| Crystal | Space group | Case | Method | Electron effective mass [m_e] |
|---|---|---|---|---|
| Al3SbO7 | R3m | on the lattice of Al3PO7 | TASK | 0.72 |
| SrCaSnPbTe$_4$ | No. 10 | - | MVS | 0.28 |